{"formula": "cubic calcium nitride fluoride (Ca2NF)", "sg": "Fd-3m", "case": "Ca_i center, at the allowed chemical potentials that minimize its formation energy", "xc": "r2SCAN with HSE06 band edges", "remark": "further charges may be stable", "formation energy (charge +2, Fermi level at VBM) [eV]": 1.88}
{"formula": "monoclinic Cu2MgSiSeS3", "sg": "Cm", "case": "N_Se center, at the allowed chemical potentials that minimize its formation energy", "xc": "r2SCAN with HSE06 band edges", "remark": "further charges may be stable", "formation energy (charge 0, Fermi level at VBM) [eV]": 2.61, "formation energy (charge -1, Fermi level at VBM) [eV]": 3.23}